Computed values

NbWO4 (space group P-1); r²SCAN; shear modulus of elasticity 110 GPa; E-modulus 291 GPa
CdHg3K8Te4 (space group Pm-3m); r2SCAN+rVV10; shear modulus of elasticity 12 GPa; E-modulus 30 GPa
Al10Mg3Gd12Si6O48 (space group R-3); r²SCAN; shear modulus of elasticity 95 GPa; E-modulus 240 GPa
Hf4Au3Na5O12 (space group Cmcm); r²SCAN; shear modulus of elasticity 42 GPa; E-modulus 109 GPa
VCuS3 (space group C222_1); r²SCAN; shear modulus of elasticity 10 GPa; E-modulus 24 GPa
CoNiSi (space group Pmc21); r²SCAN; shear modulus of elasticity 99 GPa; E-modulus 258 GPa
Li3N (space group P6/mmm); r²SCAN; shear modulus of elasticity 37 GPa; E-modulus 90 GPa
Ba5Ge3 (space group P4/ncc); PBEsol; shear modulus of elasticity 14 GPa; E-modulus 37 GPa
AlSc4N3 (space group P6_3/mmc); r²SCAN; shear modulus of elasticity 112 GPa; E-modulus 267 GPa
Hf4CaGe4 (space group P2_1/c); r²SCAN; shear modulus of elasticity 60 GPa; E-modulus 152 GPa
RuHfBa2SiO3 (space group P4/nmm); r²SCAN; shear modulus of elasticity 57 GPa; E-modulus 142 GPa
Al6PtPd2 (space group P1); r²SCAN; shear modulus of elasticity 54 GPa; E-modulus 141 GPa
Rh3NiNa2Si4 (space group Pmm2); r2SCAN+rVV10; shear modulus of elasticity 37 GPa; E-modulus 97 GPa
Ac3Sb2N (space group Pnma); r²SCAN; shear modulus of elasticity 29 GPa; E-modulus 71 GPa
AlZrMgLi (space group F-43m); r²SCAN; shear modulus of elasticity 31 GPa; E-modulus 80 GPa
ZrGaSe (space group P4/nmm); r²SCAN; shear modulus of elasticity 47 GPa; E-modulus 123 GPa
σ-Ni2P2O7 (space group P21/c); r2SCAN+U; shear modulus of elasticity 73 GPa; E-modulus 186 GPa
TaHfCN (space group P6_3mc); r²SCAN; shear modulus of elasticity 213 GPa; E-modulus 517 GPa
Sn3Ni (space group Cmce); r²SCAN; shear modulus of elasticity 37 GPa; E-modulus 94 GPa
SrO (space group P6_3/mmc); r²SCAN; shear modulus of elasticity 50 GPa; E-modulus 126 GPa; vs experimental value: SrO (Fm-3m): shear modulus 58.7 GPa; SrO (cubic, Fm-3m): Young's modulus 143 GPa (polycrystal, 293 K, isotropic average from single-crystal data)
Hf2ThO6 (space group C2/m); r²SCAN; shear modulus of elasticity 64 GPa; E-modulus 167 GPa
Ni3FeSi2P10 (space group P-1); r²SCAN; shear modulus of elasticity 101 GPa; E-modulus 246 GPa
MoCu2Zn6Sn7As16 (space group P-4); r2SCAN+rVV10; shear modulus of elasticity 24 GPa; E-modulus 65 GPa
W7Sb4Se14 (space group P-3); r2SCAN+D4; shear modulus of elasticity 18 GPa; E-modulus 45 GPa